| Formula | Space group | System | Theory | Remark | Result |
|---|---|---|---|---|---|
| 4H-SiC | - | (P_{C}–Cl_{C}) defect complex, in its lowest form at each charge | HSE06 | the pair may not be bound; not checked against measurements | formation energy relative to the unstrained crystal at -1.5% hydrostatic volume strain, charge +1, Fermi energy at the valence band edge 547 meV; formation energy relative to the unstrained crystal at +1.5% hydrostatic volume strain, charge +1, Fermi energy at the valence band edge -537 meV; strain-induced shift in formation energy under -2% in-plane biaxial strain on (001), q = +1, E_F = E_VBM 1318 meV; strain-induced shift in formation energy under +2% in-plane biaxial strain on (001), q = +1, E_F = E_VBM -1192 meV; formation energy at -1% strain under [100] uniaxial stress relative to the unstrained crystal, charge state +1, energetically most favourable orientation, Fermi level at the valence band maximum 281 meV; formation energy at +1% strain under [100] uniaxial stress relative to the unstrained crystal, charge state +1, energetically most favourable orientation, Fermi level at the valence band maximum -261 meV |
| amorphous InGaZnO4 (cooled at 3 K/ps) | - | Zn atom (bonded to 4 O; 3.62 Å from the defect) at an O vacancy with one H 2.2 Å away (charge -1; as H on metal; the missing O was bonded to 2 Ga and 1 Zn; the metals nearest to the vacant site are Ga at 1.6 Å, Ga at 1.6 Å, Zn at 2.1 Å, Ga at 3.2 Å and Zn at 3.4 Å) | LAK on r2SCAN geometries | such values missed their lab check; a learned potential made the glass; metals trap two of the electrons, and in HSE06 such forms are almost never as stable as charge +1 | ⁶⁷Zn NMR quadrupolar coupling parameter C_Q 14.1 MHz |
| gaseous MoF5(NHtBu) | - | name: (tert-butylamido)pentafluoromolybdenum | binary-encounter-Bethe (BEB) theory on G0W0 levels//ωB97X-D3(BJ) | not checked against measurements | electron-impact total ionization cross section (TICS) at 12 eV 0.0856 Å²; electron-impact total ionization cross section (TICS) at 15 eV 0.951 Å²; electron-impact total ionization cross section (TICS) at 20 eV 5.16 Å²; electron-impact total ionization cross section (TICS) at 30 eV 12.5 Å²; electron-impact total ionization cross section (TICS) at 50 eV 19.7 Å²; electron-impact total ionization cross section (TICS) at 70 eV 22.2 Å² |
| cubic ordered In0.25Al0.75P | P-43m, No. 215 | Ag_{In}, an ordered alloy | r2SCAN with HSE06 band edges | - | max. stable charge state q 1 e; lowest value of q among the stable charge states -2 e |